First-principles data

TM run on monoclinic Cd4S3Te in Pm finished: hole effective mass mh* harmonically averaged over directions = 0.295 m0
r²SCAN run on tetragonal CuAgCdSiTe4 in I-4 finished: hole effective mass mh* harmonically averaged over directions = 0.206 m0
TPSS run on tetragonal GaAl4P5 in I-4m2 finished: hole effective mass mh* harmonically averaged over directions = 0.338 m0
HSE run on rhombohedral KScIn2Br6 in R3 (remark: doubtful) finished: hole effective mass mh* harmonically averaged over directions = 4.191 m0
GGA-PBEsol run on Mg2ZnC3N6 in C2/m (remark: doubtful: it relaxed to a cell whose proportions differ from the given one's by over 8%) finished: hole effective mass mh* harmonically averaged over directions = 0.975 m0, modulus of rigidity (Hill average) = 27.06 GPa, modulus of elasticity (Hill average) = 75.01 GPa, highest Γ-point phonon frequency of the simulation cell = 2124 cm⁻¹, formation energy referenced to the R-3m phases of MgCN2 and ZnCN2 = 1.016 meV per atom, Poisson's ratio νH in the Hill approximation = 0.386
GGA-PBEsol run on orthorhombic MgZnSiO4 in Cmc21 finished: hole effective mass mh* harmonically averaged over directions = 1.389 m0, highest Γ-point phonon frequency of the simulation cell = 827.4 cm⁻¹
GGA-PBEsol run on orthorhombic BaCa2S3 in Immm finished: hole effective mass mh* harmonically averaged over directions = 0.691 m0, modulus of rigidity (Hill average) = 24.56 GPa, modulus of elasticity (Hill average) = 62.88 GPa, Poisson's ratio νH in the Hill approximation = 0.280, vL (polycrystal) = 4.958 km s⁻¹
HLE16 run on rhombohedral Ca4N2HI in R-3m (remark: doubtful) finished: hole effective mass mh* harmonically averaged over directions = 1.544 m0
r²SCAN run on rhombohedral Al7P4Sb3 in R3m finished: hole effective mass mh* harmonically averaged over directions = 0.308 m0
TASK run on GaSeS in Pmna finished: hole effective mass mh* harmonically averaged over directions = 0.662 m0
OFR2 run on trigonal Zn3SeTe2 in P3m1 finished: hole effective mass mh* harmonically averaged over directions = 0.226 m0
GGA-PBEsol run on tetragonal AgPbTeF in P4/nmm (remark: doubtful) finished: hole effective mass mh* harmonically averaged over directions = 0.559 m0